First-principles data

Q: What does r²SCAN+rVV10 give for the reaction SiH2Br2(g) → SiH2Br* + Br* (dissociative adsorption) at neighbouring atoms of two dimers in one row (bare Si and bare Si) on otherwise H-covered Si(001) with a (2×1) reconstruction (surface supercell of 2.36 nm²) (remark: not checked against measurements)?
A: The energy of adsorption before reaction, with negative values for bound states is -0.42 eV and the reaction energy with the separated reactants as the zero of energy, to the product is -2.63 eV.

Task: estimate the RPBE//r²SCAN+rVV10 result for the reaction Ge-H* + ZnEt2 → Ge-ZnEt* + C2H6 (ligand exchange on a hydrogen-ended surface) on Ge(111), with one H on each top Ge atom (surface supercell of 1.25 nm²) (remark: not checked against measurements).
Answer: energy of adsorption before reaction, with negative values for bound states 0.35 eV, reaction energy with both reactants and products at infinite separation -1.08 eV, energy of the adsorbed products relative to the separated reactants, before desorption -0.78 eV and energy cost of desorbing the gaseous product from the surface -0.30 eV

Q: What does r²SCAN+rVV10 give for the reaction O-B(NMe2)2* + H2O → O-B(NMe2)(OH)* + HNMe2 (co-reactant's ligand exchange; following O-H* + B(NMe2)3 → O-B(NMe2)2* + HNMe2; the grafted B is bonded to one O of the surface) on OH-terminated α-cristobalite SiO₂(101) with 4.9 OH nm⁻² as single silanols (simulation cell of area 1.63 nm²) (remark: not checked against measurements)?
A: The energy change on reactant adsorption (adsorbed minus separated) is -0.77 eV, the E_rxn (non-interacting reactants to non-interacting products) is -0.25 eV, the final-state energy with the by-product desorbed, referenced to the isolated reactants (best site found) is -0.58 eV, the reaction energy ΔE_r before product desorption, referenced to the separated reactants is -0.94 eV and the ΔE for desorption of the volatile product is 0.70 eV.

Task: estimate the RPBE//r²SCAN+rVV10 result for the etch step (*N)2Si(OH)2 + H2O(g) → (*N)Si(OH)3 + *NH (H2O breaking the Si-N back bond, with a neighbouring group of the surface as the proton's relay; once the site has reacted with 1 H2O) on NH₂/NH-terminated β-Si₃N₄(101̄0) (4.5 NH₂/nm², 4.5 NH/nm²) (in-plane cell area of 1.32 nm²) (remark: not checked against measurements).
Answer: energy change on adsorption of the intact reactant (negative if bound) -0.26 eV, product energy minus the sum of the isolated reactant energies 0.18 eV and reaction energy at the most favourable site found (product relative to separated reactants) -0.02 eV

Task: estimate the HSE06-D3(BJ)//r²SCAN+rVV10 with a CCSD(T) cluster correction result for the reaction SiH3(g) + H* → SiH4(g) (abstraction by a radical) at a surface C atom on H-saturated diamond(111) (surface supercell of 0.88 nm²) (remark: not checked against measurements).
Answer: energy of adsorption before reaction, with negative values for bound states -0.20 eV, reaction energy with both reactants and products at infinite separation 0.50 eV, energy of the adsorbed products relative to the separated reactants, before desorption 0.34 eV and energy cost of desorbing the gaseous product from the surface 0.16 eV

Q: What does HSE06-D3(BJ)//r²SCAN+rVV10 give for the reaction O-H* + Hf(NEtMe)4 → O-Hf(NEtMe)3* + HNEtMe (first ligand exchange) on hydroxylated monoclinic HfO2(-111), with 2.3 terminal OH, 2.3 bridging OH and 2.3 H2O per nm² (1.31 nm² cell) (remark: not checked against measurements; includes a rearrangement of the surface; other bonds change too)?
A: The energy change on reactant adsorption (adsorbed minus separated) is -1.64 eV.

Q: What does RPBE//r²SCAN+rVV10 give for the ligand transfer F* + HCOOH → HCOO* + HF, which hands HCOO to a top Al atom (originally bonded to 2 O and 2 F) on F-covered amorphous Al₂O₃ (7.2 F atoms/nm²) (cell area 1.11 nm²) (remark: not checked against measurements; one patch of a glass that a learned potential made; the surface is metastable, as it has a lower form)?
A: The energy of adsorption before the reaction step (negative if bound) is -0.33 eV and the energy of the separated products relative to the separated reactants, in the most stable surface configuration found is -0.09 eV.